With PBEsol on r2SCAN geometries, we obtain for [101̄](101) slip in tetragonal stannic oxide (SnO₂) [P4₂/mnm, No. 136] (cut between adjacent atomic planes with a spacing of 1.03 Å) (remark: not checked against measurements) an unstable SFE with both in-plane and out-of-plane relaxation of 2899 mJ/m².
Calculations on the band of the antisymmetric Si-H stretch of SiH3 bonded to Ge (one mode per cell) at the reacting site before the step SiH3* → SiH* + H2(g) (at two bonded surface atoms (Ge-SiH3 and Ge-H)) on otherwise H-covered Si(110) (1.3 nm² cell) with rev-vdW-DF2 (remark: not checked against measurements) yield an IIR per cell (E ⊥ surface) of 0.1 km/mol.
Calculations on a nearest-neighbor O_C–N_C pair in 4H-carborundum (4H polytype, charge 0, spin 1/2, on the hexagonal site of C and the quasi-cubic site of C, about Cs symmetry, nucleus: C with 4 Si at 1.87 Å, 1.87 Å from the atom with the most spin, mean of 2 alike) with HSE06 (remark: this charge is never the stable one) yield a ¹³C hyperfine tensor eigenvalue with the smallest absolute value of 10.8 MHz, an A(¹³C) principal value (second largest in magnitude) of 11.7 MHz, a largest-magnitude principal value of the ¹³C hyperfine tensor of 20.6 MHz and a core spin-polarisation contribution to the ¹³C Fermi contact term of -2.30 MHz.
With transition-state theory on HSE06-D3(BJ)//r2SCAN+rVV10, we obtain for the reaction [C6H5N]H* + Hf(NMe2)4 → [C6H5N]Hf(NMe2)3* + HNMe2 (Hf(NMe2)4 = tetrakis(dimethylamido)hafnium) at a full inhibitor layer of aniline (bound by aniline + OH* → C6H6N* + H2O; 2.3 per nm²), less one molecule per cell, on hydroxylated m-ZrO₂(1̄11) with 4.5 bridging OH/nm² (1.33 nm² slab cell, gas phase at 10 Pa) (remark: not checked against measurements; from a constrained structure, not a true saddle; the top may be a constrained point on the way into the layer; with estimated vibrations) a log10 of the net turnover frequency in s⁻¹ at 150 °C, neglecting competing reactions of 3.8, a log10 of the net turnover frequency in s⁻¹ at 250 °C, neglecting competing reactions of 2.0 and a log10 of the net turnover frequency in s⁻¹ at 350 °C, neglecting competing reactions of 0.4.
Calculations on a free-standing (111) film of 5 cation layers cut from cubic P-43m HfO2 (at +1.5% biaxial strain, bare, held to its symmetry) with one-shot HSE06 on r2SCAN+rVV10 orbitals and geometries (remark: this method missed its lab check; keeps its phase only while its symmetry is held; the k-mesh can miss a band edge) yield a bulk-referenced IP on the positive side of the polarization of 8.29 eV and a bulk-based ionization potential (IP) of the negative polar face of 8.25 eV.
Calculations on the reaction Ru(tmm)(CO)3 → Ru(tmm)(CO)2* + CO (Ru(tmm)(CO)3 = tricarbonyl(trimethylenemethane)ruthenium) at a full inhibitor layer of (dimethylamino)trimethylsilane (bound by SiMe3(NMe2) + H* → SiC3H9* + C2H7N; 2.8 per nm²) on a-SiO₂ with a surface OH coverage of 4.1 per nm² (1.45 nm² slab cell, gas phase at 10 Pa) with transition-state theory on ωB97M-V//r2SCAN+rVV10 (remark: not checked against measurements; from a constrained structure, not a true saddle; one patch of a glass that a learned potential made; the final products' energy is unknown; the slab has a lower form; with estimated vibrations) yield a log10 of the net turnover frequency in s⁻¹ at 150 °C, neglecting competing reactions of -29.6, a log10 of the net turnover frequency in s⁻¹ at 250 °C, neglecting competing reactions of -24.3 and a log10 of the net turnover frequency in s⁻¹ at 350 °C, neglecting competing reactions of -20.7.
Calculations on a wurtzite AlN(0001) capacitor with short-circuited Al(110) electrodes (8 cation planes thick, fcc Al strained to fit the film, abrupt single-domain model, at the interface that the polarization points toward) with r2SCAN+rVV10 (remark: not checked against measurements) yield an areal density of Al(film)–Al(electrode) contacts of 9.6 per nm², a shortest Al(film)–Al(electrode) distance of 2.64 Å and an average Al(film)–Al(electrode) contact distance of 2.69 Å.
With r2SCAN, we obtain for the (100) surface of CsCl-type NiAl with one Ta atom per periodic cell adsorbed on its terminating Al plane (simulation cell covering 131 Å² of surface) (remark: not checked against measurements) a fraction of reflected electrons with conserved in-plane wavevector of 0.64 and a fraction of electrons undergoing interband reflection of 0.04.
Calculations on a surface Ru atom (bonded to H, O and 9 Ru; 1.1 Å below the adsorbate-free surface's top heavy atom; one of 3 alike) beside reacted HCl (split into Cl (on Ru) and H (on Ru)) on Ru(0001), with a quarter layer of O in hcp hollows (2×2) (coverage 0.99 per nm²) with PBEsol ΔSCF on r2SCAN+rVV10 geometries (remark: other products may be lower) yield a Ru 3d5/2 core-electron binding energy (CEBE) from EF on a scale anchored to one measured line of 280.09 eV and a Ru 3d5/2 chemical shift referenced to the substrate's own Ru 3d5/2 line of 0.09 eV.
Calculations on the reaction Ru(tmm)(CO)3 → Ru(tmm)(CO)2* + CO* (Ru(tmm)(CO)3 = tricarbonyl(trimethylenemethane)ruthenium) at a full inhibitor layer of trichloro(propyl)silane (bound by Si(nPr)Cl3 → SiC3H7Cl2* + Cl*; 1.7 per nm²), less one molecule per cell, on bare TiN(100) surface (1.78 nm² slab cell, gas phase at 10 Pa) with transition-state theory on r2SCAN+rVV10 (remark: not checked against measurements; a by-product's leaving isn't counted; from a constrained structure, not a true saddle; its electronic state is in doubt; the product can fall back, so it assumes a further step that takes 1 s; with estimated vibrations) yield a log10 of the net turnover frequency in s⁻¹ at 150 °C, neglecting competing reactions of -4.0, a log10 of the net turnover frequency in s⁻¹ at 250 °C, neglecting competing reactions of -5.5 and a log10 of the net turnover frequency in s⁻¹ at 350 °C, neglecting competing reactions of -6.7.
Calculations on MoCl5 adsorbed on a full inhibitor layer of butylphosphonic acid (bound by BuPO3H2 → PC4H10O3* + ½ H2; 5.9 per nm²) on pristine Mo(110) (A = 1.54 nm² per cell) with rev-vdW-DF2//r2SCAN+rVV10 (remark: not checked against measurements; the adsorbed precursor is ionized, so this holds only at about one per cell) yield an energy of molecular adsorption, with negative values meaning bound of -1.32 eV.
With r2SCAN+rVV10, we obtain for the reaction Mn* + 2 Cl* + 2 Hacac(g) → Mn vacancy + Mn(acac)2(g) + 2 HCl(g) at a top Mn atom (originally bonded to 5 Cl) on MnCl2(10-14) (1.58 nm² cell) (remark: this method missed its lab check on which materials etch) an energy of the overall reaction per atom removed of 2.65 eV.
Calculations on the gas-phase dissociative electron attachment e⁻ + MoO(OEt) → Mo(OEt)⁻ + O with r2SCAN-D4//ωB97X-D3(BJ) (remark: not checked against measurements) yield a thermochemical reaction threshold ΔE(0 K) of 6.31 eV.
Calculations on H_i in a-In-Ga-Zn-O (In:Ga:Zn = 3:1:1) (q = -1, H–Zn = 1.70 Å, H–In = 1.88 Å, nearest O at 2.49 Å from H) with r2SCAN (remark: a learned potential made the glass; this method's wavenumbers just missed their lab check) yield a maximum harmonic vibrational wavenumber of H of 1647 cm^-1 and a Bader charge of H of -0.48 e.
With ωB97M-V//ωB97X-D3(BJ), we obtain for gaseous MnBr3 (name: manganese tribromide) an energy change of the anion on relaxation from the neutral geometry of -0.59 eV.
With r2SCAN, we obtain for an O atom (bonded to 1 Ga and 3 Zn; 3.40 Å from the defect) at interstitial H (charge +1; as a hydroxyl; nearest metals Zn at 2.4 Å, Zn at 2.4 Å, Zn at 2.5 Å, Zn at 2.7 Å and Zn at 2.8 Å) in amorphous In-Ga-Zn oxide (In:Ga:Zn = 1:1:4) (remark: such values missed their lab check; a learned potential made the glass) a ¹⁷O quadrupolar coupling constant C_Q of -3.94 MHz and a quadrupole asymmetry parameter η of 0.18.